Compound  System  Theory  Remark  Result
amorphous In-Ga mixed oxide with a molar In-to-Ga ratio of 1:1  Ga atom (bonded to 4 O; 2.49 Å from the defect) at interstitial H (charge -1; as a hydroxyl; nearest metals Ga at 2.3 Å, Ga at 2.5 Å, In at 2.5 Å, In at 3.2 Å and In at 3.2 Å)  LAK on r2SCAN geometries  such values missed their lab check; a learned potential made the glass; metals trap two of the electrons, and in HSE06 such forms are almost never as stable as charge +1; includes a lasting rearrangement of the glass  NQCC C_Q for Ga-71 19.9 MHz
amorphous In-Ga oxide (In:Ga = 1:2)  Ga atom (bonded to 5 O; 2.82 Å from the defect) at interstitial H (charge -1; as H on metal; nearest metals Ga at 1.5 Å, In at 2.7 Å, Ga at 2.8 Å, Ga at 3.5 Å and Ga at 3.6 Å)  HSE06 on r2SCAN geometries  such values missed their lab check; a learned potential made the glass; usually not the lowest form at this charge; includes a lasting rearrangement of the glass  NQCC C_Q for Ga-71 16.7 MHz
amorphous Ga-Zn mixed oxide with a molar Ga-to-Zn ratio of 5:1  Ga atom (bonded to 4 O at 1.81 to 1.92 Å), pristine structure from quench run 8  r2SCAN with semicore states  such values missed their lab check; a learned potential made the glass  NQCC C_Q for Ga-71 17.0 MHz
amorphous phase of In-Ga-Zn-O with 2:1:1 cation stoichiometry  Ga atom (bonded to 4 O; 2.78 Å from the defect) at interstitial H (charge -1; as a hydroxyl; nearest metals Zn at 2.4 Å, Zn at 2.4 Å, Ga at 2.8 Å, In at 2.9 Å and Ga at 3.0 Å)  r²SCAN  such values missed their lab check; a learned potential made the glass; it may ionize in a larger cell; metals trap two of the electrons, and in HSE06 such forms are almost never as stable as charge +1  NQCC C_Q for Ga-71 23.4 MHz; electric field gradient asymmetry parameter 0.81
amorphous phase of In-Ga-Zn-O with 1:4:1 cation stoichiometry  Ga atom (bonded to 4 O; 3.72 Å from the defect) at an O vacancy holding one H (charge -1; as H on metal; the missing O was bonded to 1 In and 2 Ga; nearest metals In at 1.8 Å, Ga at 1.8 Å, Ga at 2.4 Å, Ga at 3.2 Å and Ga at 3.3 Å)  HSE06 on r2SCAN geometries  such values missed their lab check; a learned potential made the glass; metals trap two of the electrons, and in HSE06 such forms are almost never as stable as charge +1  NQCC C_Q for Ga-71 18.8 MHz
amorphous In-Ga mixed oxide with a molar In-to-Ga ratio of 1:5  Ga atom (bonded to 5 O; 2.95 Å from the defect) at an O vacancy with two H 3.9 and 4.1 Å away (charge 0; as two H on metals; the missing O was bonded to 3 Ga; the metals nearest to the vacant site are Ga at 2.1 Å, Ga at 2.1 Å, Ga at 2.8 Å, Ga at 2.9 Å and Ga at 2.9 Å)  HSE06 on r2SCAN geometries  such values missed their lab check; a learned potential made the glass; includes a lasting rearrangement of the glass  NQCC C_Q for Ga-71 11.0 MHz
amorphous In-Ga mixed oxide with a molar In-to-Ga ratio of 2:1  Ga atom (bonded to 5 O at 1.87 to 2.03 Å), pristine structure from quench run 5  r2SCAN with semicore states  such values missed their lab check; a learned potential made the glass  NQCC C_Q for Ga-71 -22.2 MHz
amorphous Ga-Zn mixed oxide with a molar Ga-to-Zn ratio of 1:5  Ga atom (bonded to 5 O; 3.94 Å from the defect) at interstitial H (charge -1; as a hydroxyl; nearest metals Zn at 2.5 Å, Zn at 2.5 Å, Zn at 3.3 Å, Zn at 3.4 Å and Zn at 3.6 Å)  HSE06 on r2SCAN geometries  such values missed their lab check; a learned potential made the glass; it may ionize in a larger cell; metals trap two of the electrons, and in HSE06 such forms are almost never as stable as charge +1  NQCC C_Q for Ga-71 8.9 MHz
a-Ga2O3  Ga atom (bonded to 5 O; to 4 O without the defect; 3.43 Å from the defect) at interstitial H (charge -1; as a hydroxyl; nearest metals Ga at 2.5 Å, Ga at 2.6 Å, Ga at 3.1 Å, Ga at 3.1 Å and Ga at 3.2 Å)  HSE06 on r2SCAN geometries  such values missed their lab check; a learned potential made the glass; metals trap two of the electrons; includes a lasting rearrangement of the glass  NQCC C_Q for Ga-71 -26.0 MHz
amorphous phase of In-Ga-Zn-O with 2:1:2 cation stoichiometry  Ga atom (bonded to 4 O; 3.54 Å from the defect) at an O vacancy (charge +2; the missing O was bonded to 2 In, 1 Ga and 1 Zn; nearest metals Ga at 1.6 Å, Zn at 1.9 Å, In at 2.5 Å, In at 2.7 Å and In at 3.3 Å)  r²SCAN  such values missed their lab check; a learned potential made the glass; includes a lasting rearrangement of the glass  NQCC C_Q for Ga-71 -22.5 MHz; electric field gradient asymmetry parameter 0.77
amorphous phase of In-Ga-Zn-O with 1:3:2 cation stoichiometry  Ga atom (bonded to 5 O at 1.84 to 2.08 Å), pristine structure from quench run 6  LAK on r2SCAN geometries  such values missed their lab check; a learned potential made the glass  NQCC C_Q for Ga-71 -20.0 MHz
amorphous phase of In-Ga-Zn-O with 2:3:1 cation stoichiometry  Ga atom (neighbours O at 1.85, 1.88, 1.89 and 1.91 Å; nearest metal Zn at 2.93 Å; 2.15 Å from the defect) at an O vacancy (charge +2; the missing O was bonded to 1 In and 2 Ga; nearest metals Ga at 1.9 Å, In at 2.0 Å, Ga at 2.2 Å, In at 2.9 Å and Ga at 3.6 Å)  LAK on r2SCAN geometries  such values missed their lab check; a learned potential made the glass; includes a lasting rearrangement of the glass  NQCC C_Q for Ga-71 29.8 MHz; electric field gradient asymmetry parameter 0.39
amorphous Ga-Zn mixed oxide with a molar Ga-to-Zn ratio of 1:1  Ga atom (bonded to 4 O at 1.83 to 1.89 Å) (the 2nd highest in coupling of 3 such), pristine structure from quench run 7  r2SCAN with semicore states  such values missed their lab check; a learned potential made the glass  NQCC C_Q for Ga-71 16.6 MHz
amorphous Ga-Zn oxide (Ga:Zn = 2:1)  Ga atom (bonded to 4 O; 1.95 Å from the defect) at an O vacancy (charge +2; the missing O was bonded to 2 Ga and 1 Zn; nearest metals Ga at 2.0 Å, Ga at 2.4 Å, Zn at 2.9 Å, Ga at 3.0 Å and Zn at 3.7 Å)  LAK on r2SCAN geometries  such values missed their lab check; a learned potential made the glass; includes a lasting rearrangement of the glass  NQCC C_Q for Ga-71 -21.9 MHz
amorphous Ga-Zn mixed oxide with a molar Ga-to-Zn ratio of 1:2  Ga atom (bonded to 4 O; 3.71 Å from the defect) at interstitial H (charge -1; as H on metal; nearest metals Zn at 1.7 Å, Ga at 1.7 Å, Ga at 2.7 Å, Zn at 2.8 Å and Zn at 3.1 Å)  LAK on r2SCAN geometries  such values missed their lab check; a learned potential made the glass; usually not the lowest form at this charge  NQCC C_Q for Ga-71 13.8 MHz
amorphous In-Ga mixed oxide with a molar In-to-Ga ratio of 3:1  Ga atom (bonded to 4 O; 2.26 Å from the defect) at an O vacancy (charge +2; the missing O was bonded to 2 In and 1 Ga; nearest metals Ga at 2.3 Å, In at 2.5 Å, In at 2.5 Å, Ga at 2.6 Å and In at 2.9 Å)  LAK on r2SCAN geometries  such values missed their lab check; a learned potential made the glass  NQCC C_Q for Ga-71 17.2 MHz
a-InGaZnO4  Ga atom (bonded to 4 O; 3.99 Å from the defect) at an O vacancy with one H 2.3 Å away (charge +1; as H on metal; the missing O was bonded to 1 In, 1 Ga and 2 Zn; the metals nearest to the vacant site are Ga at 2.0 Å, Zn at 2.2 Å, Zn at 2.4 Å, In at 3.0 Å and Ga at 3.1 Å)  r²SCAN  such values missed their lab check; a learned potential made the glass  NQCC C_Q for Ga-71 -14.6 MHz; electric field gradient asymmetry parameter 0.75
amorphous phase of In-Ga-Zn-O with 3:2:1 cation stoichiometry  Ga atom (bonded to 5 O; 3.94 Å from the defect) at interstitial H (charge -1; as H on metal; nearest metals In at 1.8 Å, In at 1.9 Å, In at 2.7 Å, In at 3.0 Å and Zn at 3.2 Å)  r²SCAN  such values missed their lab check; a learned potential made the glass; usually not the lowest form at this charge  NQCC C_Q for Ga-71 18.8 MHz; electric field gradient asymmetry parameter 0.37
amorphous phase of In-Ga-Zn-O with 2:1:3 cation stoichiometry  Ga atom (bonded to 4 O; 3.30 Å from the defect) at interstitial H (charge -1; as a hydroxyl; nearest metals In at 2.5 Å, In at 2.5 Å, Zn at 2.9 Å, In at 2.9 Å and Zn at 3.0 Å)  HSE06 on r2SCAN geometries  such values missed their lab check; a learned potential made the glass; metals trap two of the electrons, and in HSE06 such forms are almost never as stable as charge +1; includes a lasting rearrangement of the glass; the sign means little, as η is near 1  NQCC C_Q for Ga-71 -13.4 MHz